Computed values

PBEsol on r2SCAN+rVV10 geometries run on 6-cation-layer rutile (P42/mnm) TiO2(100) slab in vacuum, double-sided adsorption, 3 NH3 per side per (2×2) cell of 54 Å² (remark: not checked against measurements; sensitive to the arrangement of H) finished: magnitude of the difference between its faces' vacuum levels = 0.01 eV
PBEsol on r2SCAN+rVV10 geometries run on free-standing α-Al2O3(0001) slab (corundum, R-3c) with 8 cation layers, reference cell for hkl: 4.8 × 4.8 × 13.0 Å, adsorbate loading per face: 1 HF per 20 Å² (remark: not checked against measurements; sensitive to the arrangement of H) finished: magnitude of the difference between its faces' vacuum levels = 0.00 eV